Calculated properties

Task: estimate the MACE-MPA-0 (machine-learned potential) result for ZrMoN₂ in R3̄m.
Answer: lowest optical phonon at the zone centre (negative if imaginary) -128.3 cm⁻¹

Task: estimate the PBE result for zincblende CdTe in F4̄3m (-1% isotropic strain within the (111) plane).
Answer: lowest optical phonon at the zone centre (negative if imaginary) 133.3 cm⁻¹

Q: What does MACE-MPA-0+D3(BJ) (machine-learned potential) give for GaB₃N₃P in Cm?
A: The lowest optical phonon at the zone centre (negative if imaginary) is 71.11 cm⁻¹.

Q: What does PET-OMAD-S (machine-learned potential) give for a sheet of SnO (+4.8% uniaxial strain along a shortest lattice vector)?
A: The lowest optical phonon at the zone centre (negative if imaginary) is 106.7 cm⁻¹.

Task: estimate the LDA result for hexagonal-diamond Ge.
Answer: lowest optical phonon at the zone centre (negative if imaginary) 53.94 cm⁻¹

Q: What does GFN1-xTB (tight binding) give for PtS₂ in P3̄m1?
A: The lowest optical phonon at the zone centre (negative if imaginary) is -239.2 cm⁻¹.

Task: estimate the PBE result for AlBN₂ in P3m1 (strained +1.5% in shear between [11̄00] and [112̄0]).
Answer: lowest optical phonon at the zone centre (negative if imaginary) 303.2 cm⁻¹

Task: estimate the PET-OMat-S (machine-learned potential) result for a freestanding sheet of TaS₂ (+1.5% in-plane biaxial strain).
Answer: lowest optical phonon at the zone centre (negative if imaginary) 191.3 cm⁻¹

Q: What does MACE-MPA-0 (machine-learned potential) give for RuIr₃Ni₂Si₃ in P3m1?
A: The lowest optical phonon at the zone centre (negative if imaginary) is 38.74 cm⁻¹.

Q: What does PET-MAD-S 1.6+D3(BJ) (machine-learned potential) give for ordered Mg₀.₂₅Cd₀.₂₅Zn₀.₅Se in Pm?
A: The lowest optical phonon at the zone centre (negative if imaginary) is 39.73 cm⁻¹.

Task: estimate the r²SCAN result for CrBO₃ in R3̄c.
Answer: lowest optical phonon at the zone centre (negative if imaginary) 272.5 cm⁻¹

Q: What does EAM (force field) give for Fe4Co3Ni in Pmm2?
A: The lowest optical phonon at the zone centre (negative if imaginary) is 74.69 cm⁻¹.

Task: estimate the PBE result for a freestanding sheet of ordered PbS₀.₅Se₀.₅.
Answer: lowest optical phonon at the zone centre (negative if imaginary) 29.15 cm⁻¹

Q: What does PBEsol give for SrZnO₂ in P4/mmm?
A: The lowest optical phonon at the zone centre (negative if imaginary) is -246.6 cm⁻¹.

Task: estimate the PET-OMat-S (machine-learned potential) result for Cs2MoNaF6 in Fm-3m (+2.4% biaxial strain in the (111) plane).
Answer: lowest optical phonon at the zone centre (negative if imaginary) 59.74 cm⁻¹

Task: estimate the MACE-MPA-0 (machine-learned potential) result for Sr₂PbHfO₆ in Pmm2.
Answer: lowest optical phonon at the zone centre (negative if imaginary) -46.27 cm⁻¹

Q: What does GFN1-xTB (tight binding) give for Al₂GaAs₃ in I4̄m2 (biaxially strained by +3% in the (110) plane, cell otherwise fixed)?
A: The lowest optical phonon at the zone centre (negative if imaginary) is 63.46 cm⁻¹.

Q: What does MACE-MPA-0 (machine-learned potential) give for CaZn6O7 in Imm2?
A: The lowest optical phonon at the zone centre (negative if imaginary) is 53.41 cm⁻¹.

Q: What does PET-OMat-S (machine-learned potential) give for a sheet of GaTe (-0.75% biaxial strain in its plane)?
A: The lowest optical phonon at the zone centre (negative if imaginary) is 42.51 cm⁻¹.

Task: estimate the PBE result for Sc₃InAl₂N₆ in P4mm (+0.8% isotropic strain within the (001) plane).
Answer: lowest optical phonon at the zone centre (negative if imaginary) -140.6 cm⁻¹

Q: What does MACE-MPA-0 (machine-learned potential) give for Ga₃LuO₆ in Cm?
A: The lowest optical phonon at the zone centre (negative if imaginary) is 69.05 cm⁻¹.

Q: What does PBEsol give for Na3Cl2Br in P-6m2?
A: The lowest optical phonon at the zone centre (negative if imaginary) is 62.07 cm⁻¹ and the mean electronic relative permittivity is 2.690.

Q: What does PBEsol give for Ge3C in P3m1?
A: The lowest optical phonon at the zone centre (negative if imaginary) is 49.61 cm⁻¹.

Task: estimate the r²SCAN result for InGaO3 in Cm.
Answer: lowest optical phonon at the zone centre (negative if imaginary) 38.45 cm⁻¹

Task: estimate the optB88-vdW result for Ba₂AgSb in Fm3̄m (+1.5% isotropic strain within the (001) plane).
Answer: lowest optical phonon at the zone centre (negative if imaginary) 59.83 cm⁻¹

Task: estimate the PBEsol result for ordered In₀.₅Ga₀.₂₅Al₀.₂₅Sb in R3m.
Answer: lowest optical phonon at the zone centre (negative if imaginary) 27.72 cm⁻¹

Q: What does GFN1-xTB (tight binding) give for GeSi3 in Fmm2?
A: The lowest optical phonon at the zone centre (negative if imaginary) is 101.1 cm⁻¹.

Q: What does MACE-MPA-0 (machine-learned potential) give for GaAl₄As₄Bi in R3m?
A: The lowest optical phonon at the zone centre (negative if imaginary) is 34.44 cm⁻¹.

Task: estimate the PET-OMAD-S+D3(BJ) (machine-learned potential) result for ZrSSe in P3m1.
Answer: lowest optical phonon at the zone centre (negative if imaginary) 127.7 cm⁻¹

Q: What does PBEsol give for 4H hexagonal Ag?
A: The lowest optical phonon at the zone centre (negative if imaginary) is 52.90 cm⁻¹.

Q: What does PET-OMat-S (machine-learned potential) give for ThSb₂ in P4/nmm (-0.75% isotropic strain within the (110) plane)?
A: The lowest optical phonon at the zone centre (negative if imaginary) is 46.08 cm⁻¹.

Task: estimate the MACE-MPA-0 (machine-learned potential) result for ZnTe2O5 in Pbcn.
Answer: lowest optical phonon at the zone centre (negative if imaginary) 33.08 cm⁻¹